Q: What does SevenNet-l3i5 (machine-learned potential) give for LiAg3Mg2C4O12 (space group P1, no. 1)?
A: The formation energy is -1.5 eV per atom.

Task: estimate the LDA result for t-HfO2.
Answer: calculated widest gap near the Fermi level 4.515 eV and calculated gap between filled and empty levels 4.515 eV
Experiment gives HfO2 (phase not stated) a band gap of 6.0 eV.

Q: What does PBE give for the t-ZrO2 (100) surface (film thickness 14.3 Å) (remark: doubtful: it includes the strain energy of another functional's geometry)?
A: The surface energy is 1.0 J/m².
As measured, ZrO2 (tetragonal, P42/nmc) has a mean surface energy of 0.9 J/m² (nanostructure, surface enthalpy, nanocrystalline samples, area from XRD crystallite size, oxide melt solution calorimetry).

Task: estimate the PBE result for a substitutional Bi impurity at the W site in tantalum tungsten molybdenum carbide Ta2WMo2C5 (space group P3m1, no. 156) (substitution level 1/4).
Answer: density of states within about 0.4 eV of the Fermi level 0.401 states/eV per atom

Q: What does PBE+D3 give for the B1 LuSe (110) surface (film thickness 8.0 Å)?
A: The density of states within about 0.2 eV of the Fermi level is 0.554 states/eV per atom.

Q: What does PBEsol give for a (11-20)-oriented surface of lanthanum copper germanide LaCuGe (space group P6_3/mmc, no. 194) (film thickness 4.3 Å)?
A: The work function is 3.5 eV.

Task: estimate the LDA result for a neutral Nb-on-Al antisite (site 2 of 2) in aluminum tantalum niobium oxide Al4TaNb3O16 (space group Immm, no. 71) (24-atom supercell, referenced to the pure elements) (remark: doubtful: it includes the strain energy of another functional's geometry).
Answer: formation energy 1.1 eV

Task: estimate the r2SCAN result for a (010)-oriented surface of indium gallium aluminum arsenide InGaAlAs3 (space group Imm2, no. 44) (film thickness 8.2 Å).
Answer: electron affinity 4.0 eV

Q: What does PBEsol give for a free-standing 2D crystal of Al2SSe?
A: The electron affinity is 4.1 eV.

Task: estimate the HSE06@PBE result for the beta-Ge3N4 (0001) surface (space group P6_3/m, no. 176) (film thickness 6.2 Å).
Answer: electron affinity 4.9 eV

Q: What does PBEsol give for the Cd2PI (11-20) surface (space group R3m, no. 160) (film thickness 8.7 Å)?
A: The calculated smallest direct gap is 1.389 eV.

Task: estimate the PBEsol result for a (110) film of TaC (about 9 Å thick, with Zr for the outermost Ta).
Answer: density of states within about 0.2 eV of the Fermi level 0.350 states/eV per atom

Q: What does BLYP give for the (100) surface of CoB (space group Pnma) (12.9 Å film)?
A: The calculated band gap is 0.0 eV.
Measurements on bulk CoB (Pnma) find a band gap of 0 eV (a metal, no gap).

Task: estimate the HSE06@PBE result for a sheet of AlB3N2P2 (space group Cm) (1 layer).
Answer: electron affinity 3.3 eV

Task: estimate the PET-OMat-S (machine-learned potential) result for SnSiGe8C2 (space group Cm, no. 8).
Answer: shear modulus (Hill average) 46.96 GPa, Young's modulus (Hill average) 115.4 GPa, highest zone-centre vibration of the computed cell 699.3 cm⁻¹, Poisson's ratio (Hill average) 0.229, Vickers hardness (empirical estimate) 7.091 GPa and longitudinal speed of sound in a polycrystal 5.086 km/s

Q: What does PBEsol give for SnSi11 (space group Cm)?
A: The shear modulus (Hill average) is 55.97 GPa, the Young's modulus (Hill average) is 138.2 GPa, the Poisson's ratio (Hill average) is 0.235 and the Vickers hardness (empirical estimate) is 8.451 GPa.

Task: estimate the PBE result for a (10-10)-oriented surface of LuY intermetallic (space group R-3m, no. 166) (film thickness 7.0 Å) (remark: doubtful: it includes the strain energy of another functional's geometry).
Answer: surface energy 1.1 J/m²

Task: estimate the PBEsol result for a neutral Mg monovacancy (site 3 of 4) in Mg7La intermetallic (space group P4/mmm, no. 123) (La-rich chemical potentials, 64 atoms per supercell, biaxial ε∥ = +2% in (001)) (remark: doubtful).
Answer: formation energy 0.3 eV

Q: What does TPSS give for a free-standing 2D crystal of WSSe (space group Cm, no. 8) (1-layer-thick film) (remark: doubtful: it includes the strain energy of another functional's geometry)?
A: The formation energy is -0.7 eV per atom.

Task: estimate the PBE result for a neutral Hf-on-Ti antisite in hafnium titanium carbide Hf3TiC4 (space group Cmmm, no. 65) (32-atom supercell).
Answer: density of states within about 0.4 eV of the Fermi level 0.151 states/eV per atom

Task: estimate the PBEsol result for a substitutional Sb impurity at the Si site in TiSiC2 (space group R3m, no. 160) (substitution level 1/7) (remark: doubtful: the moment doesn't fit the electron count, so bands are partly filled on this k-mesh).
Answer: net spin moment of the cell 0.553 μB and largest spin moment on one atom 0.038 μB

Q: What does PBEsol give for CrGeTe2 (space group Pnnm)?
A: The volume is 24 Å³ per atom.

Q: What does PBE give for a free-standing 2D crystal of In2SeS (space group P3m1, no. 156) (1-layer-thick film) (remark: doubtful)?
A: The electron affinity is 4.5 eV.

Q: What does r2SCAN give for the cadmium zinc telluride Cd4ZnTe5 (space group Cm, no. 8)?
A: The lattice constant a is 7.917 Å, the lattice constant b is 4.571 Å and the lattice constant c is 18.92 Å.

Task: estimate the r2SCAN result for the B20 NiSi (001) surface (space group P2_13, no. 198) (film thickness 6.7 Å).
Answer: work function 4.7 eV
Experimentally, NiSi (Pnma) has a work function of 4.84 eV (approximate value).

Q: What does PBEsol give for the (110) surface of zinc-blende CdTe (space group F-43m) (20.6 Å film)?
A: The electron affinity is 4.2 eV.
Measurements on CdTe (F-43m) find an electron affinity of 4.28 eV (p-type).

Task: estimate the LDA result for a (100)-oriented surface of Mn2FeSn intermetallic (space group Ama2, no. 40) (film thickness 8.6 Å).
Answer: work function 4.4 eV

Q: What does r2SCAN give for Sr2MgN2 (space group I4/mmm)?
A: The density is 3.742 g/cm³, the mean distance to the nearest neighbour is 2.223 Å and the mean distance from Mg to its 2 nearest neighbours is 1.960 Å.

Q: What does r2SCAN give for a neutral Mg monovacancy (site 4 of 4) in magnesium cadmium zinc oxide Mg6CdZnO8 (space group P2/m, no. 10) (32-atom supercell)?
A: The mean outward shift of the defect site's first shell of neighbours is 0.110 Å and the largest shift of a host atom is 0.126 Å.

Task: estimate the PBE result for a substitutional Pb impurity at the In site (site 3 of 3) in indium gallium phosphide In5Ga2P7 (space group Cm, no. 8) (substitution level 1/10).
Answer: substitution energy 1.4 eV

Q: What does PBE give for the rhombohedral BiAlO3 (11-20) surface (space group R3c, no. 161) (film thickness 5.4 Å)?
A: The mean distance to the nearest neighbour is 1.893 Å, the distance between the film's outermost nuclei is 4.463 Å and the shortest distance between two atoms is 1.746 Å.

Task: estimate the RPBE result for the Ni2GeSi (100) surface (space group P2_1, no. 4) (film thickness 9.1 Å).
Answer: density of states within about 0.2 eV of the Fermi level 0.358 states/eV per atom